Computed values

Compound; Case; Functional; Remark; O 1s chemical shift in binding energy, referenced to the average of all O sites in the defect-free film [eV]
amorphous InGaZnO4 of low density (5.53 g/cm³); O atom (neighbours Ga at 1.85 Å (which has 4 O), Zn at 2.04 Å (3 O), Zn at 2.05 Å (5 O), In at 2.14 Å (5 O)), defect-free, quenched sample 3; r2SCAN ΔSCF; "not checked against measurements; a learned potential made the glass"; 0.61